Computed values

## low-density non-crystalline InGaZnO4 (mass density 5.53 g/cm³), O atom (neighbours Zn at 1.95 Å (which has 4 O), Zn at 2.11 Å (4 O), In at 2.11 Å (6 O), In at 2.13 Å (5 O); 2.34 Å from the defect) at interstitial H (charge -1; as H on metal; nearest metals Zn at 1.6 Å, Zn at 1.7 Å, Zn at 2.9 Å, Zn at 3.1 Å and In at 3.3 Å)
LAK on r²SCAN geometries results
remark: such values missed their lab check; a learned potential made the glass; usually not the lowest form at this charge; the sign means little, as η is near 1
electric quadrupole coupling constant C_Q of the O-17 nucleus: -1.72 MHz
EFG tensor asymmetry: 0.95

## amorphous multicomponent oxide with In, Ga and Zn cations in a mole ratio of 5:1:6, O atom (bonded to 3 Zn; 3.35 Å from the defect) at interstitial H (charge -1; as a hydroxyl; nearest metals Zn at 2.3 Å, Zn at 2.4 Å, Zn at 2.8 Å, Zn at 2.8 Å and In at 2.8 Å)
r²SCAN results
remark: such values missed their lab check; a learned potential made the glass; it may ionize in a larger cell; metals trap two of the electrons, and in HSE06 such forms are almost never as stable as charge +1; includes a lasting rearrangement of the glass
electric quadrupole coupling constant C_Q of the O-17 nucleus: 4.08 MHz
EFG tensor asymmetry: 0.61